Computed values

r2SCAN+rVV10 run on polar o-Hf0.5Zr0.5O2 co-doped on the cation sublattice with La (9.38%) and V (9.38%), zero external stress, one Hf13Zr13La3V3O64 SQS supercell, one domain, index 1 for the long axis and 3 for the polar axis, pointing along P relative to fluorite (remark: not checked against measurements; the polar phase is strongly distorted) finished: piezoelectric coefficient e31 = -3.61 C/m2, piezoelectric coefficient e32 = -2.29 C/m2, piezoelectric coefficient e15 = -0.41 C/m2, piezoelectric coefficient e24 = 0.84 C/m2